DFT results

Within linear response in r2SCAN, SrErCd4 (P6/mmm) is found to have an electron-phonon coupling λ in r2SCAN of 0.32.
Experiment gives TaC (Fm-3m) an electron–phonon coupling constant of 0.62. cubic TaC was studied in linear response in r2SCAN, where its electron-phonon coupling λ in r2SCAN equals 0.96.